Calculated properties

hexagonal CaPd₄Al₆ (P6̄m2, No. 187) was studied in mBEEF, where its density of states within about 0.4 eV of the Fermi level equals 0.337 states/eV per atom.
Neutral V_Sc in tetragonal ScAl₅N₆ (P4̄m2, No. 115) (supercell size: 48 atoms) was studied in HSE06, where its calculated widest gap near the Fermi level equals 1.548 eV, its calculated gap between filled and empty levels equals 0.000 eV, its net spin moment of the cell equals 1 μB and its largest spin moment on one atom equals 0.161 μB.
orthorhombic MnFe₂Ni₉ (Cmmm, No. 65) was studied in r²SCAN, where its density of states within about 0.4 eV of the Fermi level equals 0.540 states/eV per atom, its spin polarisation near the Fermi level equals -46.61 % and its largest spin moment on one atom equals 3.659 μB.
La_Mo (site 1 of 2) in hexagonal MoN (P6₃/mmc, No. 194) (sublattice concentration 1/16) was studied in PBEsol+SOC, where its density of states within about 0.4 eV of the Fermi level equals 0.412 states/eV per atom.
Within MS0, Hf2TiSe4Te2 (C2/m) is found to have a density of states within about 0.2 eV of the Fermi level of 0.216 states/eV per atom.
Within PET-MAD-S 1.6 (machine-learned potential), orthorhombic HfTi₂Mo₉ (Immm, No. 71) is found to have a formation energy of -0.13 eV/atom.
Within r²SCAN, Mg3Cd2BeS3Te3 (Cm) is found to have a hole mass (harmonic mean over directions) of 0.696 m_e, a median energy of the optical transitions of 5.875 eV and an energy of mixing from Cd5BeS3Te3 and Mg5BeS3Te3 in the Cm structure of 27.72 meV/atom.
a tetragonal Pt₃Ga(101) slab (I4/mcm, No. 140) (slab thickness = 11.2 Å) was studied in TM (remark: doubtful: it includes the strain energy of another functional's geometry), where its surface energy equals 2.00 J/m2.
Within r²SCAN, B_C (site 4 of 4) in rhombohedral Hf₂Ta₅C₇ (R3̄m, No. 166) (14.3% B doping) is found to have a lattice constant a of 3.200 Å, a lattice constant c of 54.90 Å, a mean distance from the doped site to its 6 nearest neighbours of 2.270 Å and a change in volume per atom of 1.194 %.
Within r²SCAN, cubic Sn₃Ge₅ (P4̄3m, No. 215) is found to have a density of states within about 0.4 eV of the Fermi level of 0.058 states/eV per atom.
Within r2SCAN+SOC, monoclinic LaHfNbN₃ (P2₁/m, No. 11) is found to have a calculated band gap of 0.00 eV.
Within r2SCAN+D3(BJ), a nanosheet of monoclinic Hf₃S₂Se₂Te₂ (C2, No. 5) (1 layer thick) is found to have a calculated smallest direct gap of 1.509 eV.
a rhombohedral TlTaF₆(112̄0) slab (R3̄m, No. 166) (slab thickness = 7.8 Å) was studied in PBEsol, where its mean distance to the nearest neighbour equals 2.014 Å, its distance between the film's outermost nuclei equals 6.754 Å and its shortest distance between two atoms equals 1.873 Å.
W2ReMoSn2 (Cmcm) was studied in r²SCAN, where its mean distance from Re to its 13 nearest neighbours equals 2.919 Å.
Within LDA, As_P in orthorhombic RbKAuP (Ama2, No. 40) (sublattice concentration 1/8) (remark: doubtful: it includes the strain energy of another functional's geometry) is found to have a substitution energy of -0.01 eV.
Within HISS, a D1a WNi₄(101) slab (slab thickness = 6.0 Å) is found to have a calculated band gap of 0.00 eV.